trigonal ordered ZrTe0.25Se1.75 in P3m1, No. 156 by r2SCAN+rVV10 (remark: doubtful: it includes the strain energy of another functional's geometry) -> ZrTe2–ZrSe2 mixing energy (P-3m1 endmembers as reference) 5.409 meV/atom
monoclinic ordered ZrTe0.75Se1.25 in Cm, No. 8 by HSE06+D3(BJ) (remark: doubtful: it includes the strain energy of another functional's geometry) -> ZrTe2–ZrSe2 mixing energy (P-3m1 endmembers as reference) 14.04 meV/atom